Computed values

C2 Li1 S2 in C2/m, no. 12 by DFT-HSE06 (remark: doubtful) -> mean electron effective mass 0.77 electron masses